Simulation summary

formula; symmetry; case; functional; remark; VBM depth below vacuum [eV]; expt.
monoclinic W₂SeTe₃; #8; 2D slab, 3-layer; r2SCAN+rVV10; doubtful; 4.31; -
YbTaO4; P2/c; (010) surface, 16.0 Å film; r2SCAN; 4f levels left out; 8.06; -
orthorhombic Cd₂OSe(100) surface; #62; film thickness 9.0 Å; r2SCAN+D4; -; 4.92; -
monoclinic Pd₂SeS₃; #7; 2D slab, 2-layer; HSE06; -; 5.69; -
AlN; P42/mnm; (110) surface, 9.4 Å film; HSE12s; -; 6.46; AlN (P63mc): ionisation energy = 9.5 eV (air-exposed epitaxial film, unchanged after sputter and anneal, synchrotron ARUPS)
monoclinic SrMg₃SnN₄(010) surface; #8; film thickness 6.9 Å; PBEsol; -; 4.04; -
monoclinic InAl₂P₃(010) surface; #9; film thickness 17.8 Å; r2SCAN; -; 5.75; -
tetragonal MgSnN₂(110) surface; #122; film thickness 3.4 Å; HSE06; -; 6.03; -
trigonal InBSb₂(11-20) surface; #156; film thickness 8.1 Å; r2SCAN+D3(BJ); -; 4.62; -
Mg₂MnI₆; -; 2D slab; vdW-DF-C09; -; 5.90; -
CaMgCu2P2; P-3m1; (11-20) surface, 5.9 Å film; HSE06; -; 4.18; -
triclinic ScSe₂; #2; 2D slab, thickness 1 layer; SCAN+rVV10; -; 6.37; -
MgCd2S2Te; P3m1; (11-20) surface, 4.2 Å film; HISS+SOC; -; 6.72; -
rhombohedral In₅N₂As₂Sb(11-20) surface; #160; film thickness 8.0 Å; vdW-DF2; -; 4.97; -
tetragonal YTaO₄(110) surface; #109; film thickness 4.9 Å; r2SCAN; -; 7.92; -
tetragonal BeHgS₂(110) surface; #122; film thickness 5.8 Å; r2SCAN; -; 6.45; -
monoclinic In₂Ga₂SSe₃; #6; 2D slab, 2-layer; PBEsol+D3(BJ); doubtful; 5.65; -
monoclinic InGaAl₂P₂Sb₂(010) surface; #8; film thickness 6.2 Å; PBEsol+D3(BJ); -; 4.94; -
tetragonal LiAgSO₄(100) surface; #82; film thickness 7.6 Å; r2SCAN; -; 6.87; -
rhombohedral BaSrPBr(11-20) surface; #160; film thickness 9.0 Å; r2SCAN; -; 3.26; -
Sc₂CF₂; -; 2D slab; HSE12; -; 5.37; -
CaPS₃; -; 2D slab; PBEsol+D3; -; 6.85; -
Ge₂PtS₂Te₂; -; neutral Pt vacancy (V_Pt) in a sheet, 35-atom supercell; r2SCAN; -; 5.96; -
tetragonal Li₂PtF₆(100) surface; #136; film thickness 4.6 Å; PBEsol; -; 8.10; -